DFT results

Within r2SCAN+rVV10, a-Ta8.6Te23.3O68.1 (remark: a learned potential made the glass) is found to have a harmonic heat capacity at 500 K of 0.398 J/g·K and a harmonic heat capacity at 600 K of 0.411 J/g·K.